DFT results

LDA predicts that Ti2FeIr2PtAl2 [P-4m2] (remark: doubtful: it includes the strain energy of another functional's geometry) has a ΔEf of -0.87 eV per atom.
GGA-PBEsol predicts that FrPdO2 [Cmcm] has a ΔEf of -0.85 eV per atom.
BEEF-vdW predicts that Ti5Zn [P4/mmm] has a ΔEf of -0.04 eV per atom.
PET-MAD-S 1.6 (machine-learned potential) gives TiSi2C3 [P63mc] a ΔEf of -0.26 eV per atom.
GGA-PBEsol predicts that TiTaPtAl3 [Amm2] has a ΔEf of -0.55 eV per atom.
HSE predicts that ordered Ta1.5Nb0.5WAg [Pmm2] (remark: doubtful: it includes the strain energy of another functional's geometry) has a ΔEf of 0.21 eV per atom.
GGA-PBEsol gives SrAgLiSi2 [I-4m2] a ΔEf of -0.38 eV per atom.
AM05 predicts that PbRhCl6 [R-3m] (remark: doubtful: it includes the strain energy of another functional's geometry) has a ΔEf of -0.68 eV per atom.